Computed values

According to r²SCAN+U, tetragonal CoTa₂O₆ (P4₂/mnm, No. 136) has a shear modulus of 91 GPa and a Young's modulus of 238 GPa.
According to r²SCAN+rVV10, monoclinic PbSnF₈ (C2/c, No. 15) has a net magnetic moment of 0.0 μB per atom.
At the r2SCAN meta-GGA level, orthorhombic SrCeN₂ (Pmm2, No. 25) shows a formation energy of -1.3 eV per atom.
According to HSE06 hybrid DFT, monoclinic Nb(BO₃)(TeO₃) (Pc, No. 7) has a net magnetic moment of 0.0 μB per atom.